First-principles data

| compound | system | method | remark | result |
|---|---|---|---|---|
| amorphous In-Zn mixed oxide with a molar In-to-Zn ratio of 5:1 | In atom (with a share of the trapped electrons; neighbours O at 2.18, 2.25, 2.28, 2.30 and 2.41 Å; nearest metal In at 3.14 Å; 1.65 Å from the defect) at an O vacancy (charge 0; the missing O was bonded to 3 In; nearest metals In at 1.7 Å, In at 1.8 Å, In at 2.1 Å, In at 3.5 Å and In at 3.8 Å) | r²SCAN | such values missed their lab check, which had only other elements; a learned potential made the glass; it may ionize in a larger cell | ¹¹⁵In quadrupolar coupling constant C_Q 123 MHz; EFG asymmetry parameter η 0.24 |
| amorphous In-Ga mixed oxide with a molar In-to-Ga ratio of 2:1 | In atom (with a share of the trapped electrons; neighbours O at 2.16, 2.18, 2.18 and 2.21 Å; nearest metal In at 2.83 Å; 2.98 Å from the defect) at interstitial H (charge -1; as a hydroxyl; nearest metals In at 2.8 Å, In at 2.9 Å, Ga at 2.9 Å, In at 3.0 Å and In at 3.1 Å) | LAK on r2SCAN geometries | such values missed their lab check, which had only other elements; a learned potential made the glass; metals trap two of the electrons, and in HSE06 such forms are almost never as stable as charge +1; includes a lasting rearrangement of the glass | ¹¹⁵In quadrupolar coupling constant C_Q 233 MHz; EFG asymmetry parameter η 0.72 |
| amorphous In-Zn oxide (In:Zn = 2:1) | In atom (bonded to 6 O; 2.75 Å from the defect) (the lower in coupling of 2 such) at interstitial H (charge -1; as a hydroxyl; nearest metals In at 2.4 Å, In at 2.7 Å, In at 2.7 Å, In at 2.8 Å and Zn at 2.8 Å) | LAK on r2SCAN geometries | such values missed their lab check, which had only other elements; a learned potential made the glass; the structure isn't a minimum in HSE06; it may ionize in a larger cell; metals trap two of the electrons, and in HSE06 such forms are almost never as stable as charge +1 | ¹¹⁵In quadrupolar coupling constant C_Q -173 MHz |